| compound | system | functional | remark | mean energy of the majority-spin Re d level in the conduction band above the valence band edge [eV] | lower edge of the majority-spin Re d band in the conduction band relative to the VBM [eV] | maximum energy of the majority-spin Re d-like conduction-band resonance above E_VBM [eV] | occupancy of the Re d level in the conduction band, majority spin [%] | Re character of the majority spin Re d-derived conduction-band level [%] |
|---|---|---|---|---|---|---|---|---|
| 2H-WSe2 (P63/mmc) containing 2.0×10²¹ cm⁻³ substitutional Re_W defects (12.5% of W sites) | layered bulk, q = 0 dopants in a periodic supercell, cell fixed at the host r2SCAN+rVV10 lattice, dopant site mm2, spin-orbit coupling not included | LAK on r²SCAN+rVV10 geometries | not checked against measurements; another form is close in energy, and other methods may prefer it; its carriers are neither clearly free nor bound | 1.96 | 1.37 | 2.66 | 0.0 | 32 |